Simulation summary

WC predicts that HgInPdPt [Pmmm] (external pressure of 8 GPa) has an electronic DOS in a window of about ±0.2 eV centered on the Fermi energy of 0.420 states/eV per atom and an average band velocity magnitude at EF of 6.906 10⁵ m/s. r²SCAN predicts that Co2Ta [Fd-3m] (ε_[111] = -4.5%, uniaxial) has an electronic DOS in a window of about ±0.2 eV centered on the Fermi energy of 1.026 states/eV per atom, a spin polarization near the Fermi level of 1.94 % and a largest atomic spin magnetic moment of 1.491 μB.